DFT (r2SCAN) gives Ge solute in MoC (space group No. 187) (chemical potentials bounded by the elemental phases or spontaneous vacancy formation, competing compounds not considered) (remark: this method missed its lab check; this route is in doubt) a Q (V_Mo mechanism, equilibrium, Mo-rich, from the most stable site) of 9.73 eV and an equilibrium activation energy Q for diffusion via Mo vacancies in the C-rich limit, measured from its lowest-energy site of 8.45 eV.
r2SCAN+rVV10//rev-vdW-DF2 predicts that CO* elimination from Ir(acac)(CO)₂* to Ir(acac)(CO)* on Ir(211) precovered by 2.2 B per nm² (1.82 nm² cell, acac: acetylacetonate) (remark: the same calculation in rev-vdW-DF2 missed its lab check on clean surfaces' barriers) has an energy barrier for the surface reaction from the adsorbed initial state of 0.12 eV and an E_TS − E(gas-phase reactant) of -3.90 eV.